{"formula": "Ti₃TaCoAl₅ intermetallic", "sg": "P4mm, No. 99", "case": "neutral missing tantalum atom, 40-atom host supercell", "xc": "PBEsol", "mean outward shift of the defect site's first shell of neighbours [Å]": -0.046, "largest shift of a host atom [Å]": 0.132}
{"formula": "indium gallium aluminum arsenide (InGa₃Al₂As₆)", "sg": "P1, No. 1", "case": "neutral missing arsenic atom (site 6 of 6), 24-atom host supercell", "xc": "r2SCAN", "mean outward shift of the defect site's first shell of neighbours [Å]": -0.150, "largest shift of a host atom [Å]": 0.532}
{"formula": "Y5Ru2Au", "sg": "Fmmm", "case": "neutral Ru vacancy (site 1 of 2), 32-atom cell", "xc": "r2SCAN", "mean outward shift of the defect site's first shell of neighbours [Å]": 0.044, "largest shift of a host atom [Å]": 0.103}
{"formula": "Ga₃Al₂N₄P", "sg": "Cm, No. 8", "case": "neutral aluminum antisite on the gallium site (site 1 of 3), 30-atom host supercell", "xc": "HSE06", "mean outward shift of the defect site's first shell of neighbours [Å]": -0.050, "largest shift of a host atom [Å]": 0.052}
{"formula": "Ga3AlP2Sb2", "sg": "Pm", "case": "neutral P-on-Sb antisite (next to 4 Ga), 32-atom cell", "xc": "r2SCAN", "mean outward shift of the defect site's first shell of neighbours [Å]": -0.203, "largest shift of a host atom [Å]": 0.211}
{"formula": "ordered Hg₀.₃₇₅Zn₀.₆₂₅S₀.₅Te₀.₅", "sg": "Pm, No. 6", "case": "neutral missing mercury atom (next to 4 S), 32-atom host supercell", "xc": "r2SCAN", "mean outward shift of the defect site's first shell of neighbours [Å]": -0.133, "largest shift of a host atom [Å]": 0.690}
{"formula": "scandium cobalt silicide (Sc₂CoSi₂)", "sg": "C2/m, No. 12", "case": "neutral missing scandium atom (6-fold site), 30-atom host supercell", "xc": "r2SCAN", "mean outward shift of the defect site's first shell of neighbours [Å]": -0.011, "largest shift of a host atom [Å]": 0.167}
{"formula": "ordered Cd₀.₇₅Hg₀.₂₅Se₀.₅Te₀.₅", "sg": "Amm2, No. 38", "case": "neutral missing selenium atom (next to 2 Cd and 2 Hg), 32-atom host supercell", "xc": "r2SCAN", "mean outward shift of the defect site's first shell of neighbours [Å]": -0.099, "largest shift of a host atom [Å]": 1.946}
{"formula": "Fe₈Co intermetallic", "sg": "I4/mmm, No. 139", "case": "neutral cobalt antisite on the iron site (next to 2 Co and 6 Fe), 27-atom host supercell", "xc": "r2SCAN", "mean outward shift of the defect site's first shell of neighbours [Å]": -0.017, "largest shift of a host atom [Å]": 0.023}
{"formula": "Pd₂AuAgSn₄ intermetallic", "sg": "P2/m, No. 10", "case": "neutral gold antisite on the silver site, 32-atom host supercell", "xc": "r2SCAN", "mean outward shift of the defect site's first shell of neighbours [Å]": -0.012, "largest shift of a host atom [Å]": 0.037}
{"formula": "ordered Cd₀.₁₂₅Hg₀.₃₇₅Zn₀.₅Te", "sg": "Pmm2, No. 25", "case": "neutral missing tellurium atom (next to 1 Cd, 2 Hg and 1 Zn), 32-atom host supercell", "xc": "r2SCAN", "mean outward shift of the defect site's first shell of neighbours [Å]": -0.393, "largest shift of a host atom [Å]": 0.925}
{"formula": "Nb₃WMo₄ intermetallic", "sg": "P4/mmm, No. 123", "case": "neutral missing molybdenum atom (14-fold site), 32-atom host supercell", "xc": "r2SCAN", "mean outward shift of the defect site's first shell of neighbours [Å]": -0.017, "largest shift of a host atom [Å]": 0.063}
{"formula": "SrMg6La5", "sg": "C2/m", "case": "neutral Mg vacancy (next to 6 La, 6 Mg and 2 Sr), 24-atom cell", "xc": "r2SCAN", "remark": "doubtful: the result may have an error that comes from the set-up or the analysis", "mean outward shift of the defect site's first shell of neighbours [Å]": 0.003}
{"formula": "Zn6Se5Te", "sg": "Cm", "case": "neutral Te-on-Se antisite (site 4 of 5), 36-atom cell", "xc": "r2SCAN", "mean outward shift of the defect site's first shell of neighbours [Å]": 0.130, "largest shift of a host atom [Å]": 0.133}
{"formula": "MgPt₆Sn intermetallic", "sg": "P4/mmm, No. 123", "case": "neutral missing platinum atom (next to 4 Mg and 8 Pt), 32-atom host supercell", "xc": "r2SCAN", "mean outward shift of the defect site's first shell of neighbours [Å]": -0.040, "largest shift of a host atom [Å]": 0.101}
{"formula": "MgZn2O3", "sg": "Pm", "case": "neutral O vacancy (site 2 of 6), 24-atom cell", "xc": "r2SCAN", "mean outward shift of the defect site's first shell of neighbours [Å]": -0.136, "largest shift of a host atom [Å]": 0.265}